Task: estimate the r2SCAN+rVV10 result for MgLi4Si2 (space group R-3m, rhombohedral).
Answer: ρ 1.76 g/cm³, ΔE vs. competing phases 93 meV/atom, E_coh 2.74 eV atom⁻¹ and D(EF) 0.21 per eV per atom

Task: estimate the r2SCAN+rVV10 result for Ag2WS4 (space group I-42m) (no spin).
Answer: ρ 5.23 g/cm³ and E_coh 4.21 eV atom⁻¹